Ba₈Sb₅Te (space group I4̄), neutral antimony monovacancy (V_Sb) (site 2 of 2), 28-atom supercell, referenced to the pure elements / r²SCAN+SOC (remark: doubtful: it includes the strain energy of another functional's geometry) / E_form: 1.76 eV
MoCrC2 (space group P63/mmc), Co substituting for Cr, 12.5% Co / PBEsol / D(E) averaged from about 0.4 eV below to about 0.4 eV above EF: 0.560 states/eV per atom